First-principles data

the gas-phase reaction GaCl2(NEtMe) → GaCl2(NHMe) + C2H4 | transition-state theory on PBE0-D3(BJ) (remark: not checked against measurements) | common logarithm of the unimolecular rate coefficient in the high-pressure limit (s⁻¹), 200 °C: -19.0 | common logarithm of the unimolecular rate coefficient in the high-pressure limit (s⁻¹), 300 °C: -13.4 | common logarithm of the unimolecular rate coefficient in the high-pressure limit (s⁻¹), 400 °C: -9.4
gas-phase reaction ZrEt(OMe)3 → ZrH(OMe)3 + C2H4 | transition-state theory on ωB97M-V//PBE0-D3(BJ) (remark: not checked against measurements) | common logarithm of the unimolecular rate coefficient in the high-pressure limit (s⁻¹), 200 °C: -2.8 | common logarithm of the unimolecular rate coefficient in the high-pressure limit (s⁻¹), 300 °C: -0.1 | common logarithm of the unimolecular rate coefficient in the high-pressure limit (s⁻¹), 400 °C: 1.8
gas-phase reaction SeH(OtBu) → Se + tBuOH | transition-state theory on ωB97M-V//PBE0-D3(BJ) (remark: not checked against measurements; the products need a change of spin) | common logarithm of the unimolecular rate coefficient in the high-pressure limit (s⁻¹), 200 °C: -5.6 | common logarithm of the unimolecular rate coefficient in the high-pressure limit (s⁻¹), 300 °C: -2.3 | common logarithm of the unimolecular rate coefficient in the high-pressure limit (s⁻¹), 400 °C: 0.0
gas-phase reaction Al(vinyl)Cl2 → AlHCl2 + C2H2 | transition-state theory on ωB97M(2)//PBE0-D3(BJ) (remark: not checked against measurements) | common logarithm of the unimolecular rate coefficient in the high-pressure limit (s⁻¹), 200 °C: -10.7 | common logarithm of the unimolecular rate coefficient in the high-pressure limit (s⁻¹), 300 °C: -6.5 | common logarithm of the unimolecular rate coefficient in the high-pressure limit (s⁻¹), 400 °C: -3.5
the gas-phase reaction ZrCp(OiPr)3 → ZrCpH(OiPr)2 + Me2CO | transition-state theory on PBE0-D3(BJ) (remark: not checked against measurements; the saddle lies below the separated products) | common logarithm of the unimolecular rate coefficient in the high-pressure limit (s⁻¹), 200 °C: -9.2 | common logarithm of the unimolecular rate coefficient in the high-pressure limit (s⁻¹), 300 °C: -5.4 | common logarithm of the unimolecular rate coefficient in the high-pressure limit (s⁻¹), 400 °C: -2.7
gas-phase reaction SnH3(NiPr2) → SnH3(NHiPr) + propene | transition-state theory on r2SCAN-D4//PBE0-D3(BJ) (remark: not checked against measurements) | common logarithm of the unimolecular rate coefficient in the high-pressure limit (s⁻¹), 200 °C: -13.4 | common logarithm of the unimolecular rate coefficient in the high-pressure limit (s⁻¹), 300 °C: -8.7 | common logarithm of the unimolecular rate coefficient in the high-pressure limit (s⁻¹), 400 °C: -5.4
gas-phase reaction Ta(OMe)5 → TaH(OMe)4 + HCHO | transition-state theory on CCSD(T)//PBE0-D3(BJ) (remark: not checked against measurements; the saddle lies below the separated products) | common logarithm of the unimolecular rate coefficient in the high-pressure limit (s⁻¹), 200 °C: -9.4 | common logarithm of the unimolecular rate coefficient in the high-pressure limit (s⁻¹), 300 °C: -5.4 | common logarithm of the unimolecular rate coefficient in the high-pressure limit (s⁻¹), 400 °C: -2.6
gas-phase reaction PH2(NEtMe) → PH + HNEtMe | transition-state theory on ωB97M-V//PBE0-D3(BJ) (remark: not checked against measurements; the saddle lies below the separated products; the products need a change of spin) | common logarithm of the unimolecular rate coefficient in the high-pressure limit (s⁻¹), 200 °C: -10.9 | common logarithm of the unimolecular rate coefficient in the high-pressure limit (s⁻¹), 300 °C: -6.7 | common logarithm of the unimolecular rate coefficient in the high-pressure limit (s⁻¹), 400 °C: -3.7
the gas-phase reaction GaMe2(OiPr) → GaHMe2 + Me2CO | transition-state theory on PBE0-D3(BJ) (remark: not checked against measurements; the saddle lies below the separated products) | common logarithm of the unimolecular rate coefficient in the high-pressure limit (s⁻¹), 200 °C: 0.0 | common logarithm of the unimolecular rate coefficient in the high-pressure limit (s⁻¹), 300 °C: 2.3 | common logarithm of the unimolecular rate coefficient in the high-pressure limit (s⁻¹), 400 °C: 3.9
gas-phase reaction V(NtBu)(OtBu)3 → V(NtBu)(OH)(OtBu)2 + Me2C=CH2 | transition-state theory on r2SCAN-D4//PBE0-D3(BJ) (remark: not checked against measurements) | common logarithm of the unimolecular rate coefficient in the high-pressure limit (s⁻¹), 200 °C: -7.7 | common logarithm of the unimolecular rate coefficient in the high-pressure limit (s⁻¹), 300 °C: -3.8 | common logarithm of the unimolecular rate coefficient in the high-pressure limit (s⁻¹), 400 °C: -1.1
gas-phase reaction Ge(nPr)4 → GeH(nPr)3 + propene | transition-state theory on PBE0-D3(BJ) (remark: not checked against measurements) | common logarithm of the unimolecular rate coefficient in the high-pressure limit (s⁻¹), 200 °C: -25.2 | common logarithm of the unimolecular rate coefficient in the high-pressure limit (s⁻¹), 300 °C: -18.3 | common logarithm of the unimolecular rate coefficient in the high-pressure limit (s⁻¹), 400 °C: -13.5
gas-phase reaction SnH3(OiPr) → SnH3(OH) + propene | transition-state theory on PBE0-D3(BJ) (remark: not checked against measurements) | common logarithm of the unimolecular rate coefficient in the high-pressure limit (s⁻¹), 200 °C: -13.5 | common logarithm of the unimolecular rate coefficient in the high-pressure limit (s⁻¹), 300 °C: -8.7 | common logarithm of the unimolecular rate coefficient in the high-pressure limit (s⁻¹), 400 °C: -5.3
gas-phase reaction Y(tBu)3 → YH(tBu)2 + Me2C=CH2 | transition-state theory on r2SCAN-D4//PBE0-D3(BJ) (remark: not checked against measurements; the saddle lies below the separated products) | common logarithm of the unimolecular rate coefficient in the high-pressure limit (s⁻¹), 200 °C: 7.9 | common logarithm of the unimolecular rate coefficient in the high-pressure limit (s⁻¹), 300 °C: 8.9 | common logarithm of the unimolecular rate coefficient in the high-pressure limit (s⁻¹), 400 °C: 9.5
the gas-phase reaction ZnMe(NiPr2) → ZnMe(NHiPr) + propene | transition-state theory on r2SCAN-D4//PBE0-D3(BJ) (remark: not checked against measurements) | common logarithm of the unimolecular rate coefficient in the high-pressure limit (s⁻¹), 200 °C: -14.5 | common logarithm of the unimolecular rate coefficient in the high-pressure limit (s⁻¹), 300 °C: -9.6 | common logarithm of the unimolecular rate coefficient in the high-pressure limit (s⁻¹), 400 °C: -6.2
gas-phase reaction GeH3(OEt) → GeH4 + MeCHO | transition-state theory on r2SCAN-D4//PBE0-D3(BJ) (remark: not checked against measurements) | common logarithm of the unimolecular rate coefficient in the high-pressure limit (s⁻¹), 200 °C: -14.7 | common logarithm of the unimolecular rate coefficient in the high-pressure limit (s⁻¹), 300 °C: -9.8 | common logarithm of the unimolecular rate coefficient in the high-pressure limit (s⁻¹), 400 °C: -6.3
gas-phase reaction AlH2(OiPr) → AlH2(OH) + propene | transition-state theory on PBE0-D3(BJ) (remark: not checked against measurements) | common logarithm of the unimolecular rate coefficient in the high-pressure limit (s⁻¹), 200 °C: -14.4 | common logarithm of the unimolecular rate coefficient in the high-pressure limit (s⁻¹), 300 °C: -9.5 | common logarithm of the unimolecular rate coefficient in the high-pressure limit (s⁻¹), 400 °C: -5.9